{"formula": "Na2Pd(OH)6", "sg": "P-3", "xc": "HSE06", "calculated single-layer band gap [eV]": 4.51}
{"formula": "Li2OsBr6", "sg": "P-31m", "xc": "r²SCAN+rVV10", "calculated single-layer band gap [eV]": 0.42, "calculated monolayer band gap with spin-orbit coupling [eV]": 0.46}
{"formula": "Bi2Se2S", "sg": "R-3m", "xc": "HSE06", "calculated single-layer band gap [eV]": 1.49}
{"formula": "Mg2In2Se4S", "sg": "P-3m1", "xc": "r²SCAN+rVV10", "calculated single-layer band gap [eV]": 1.56}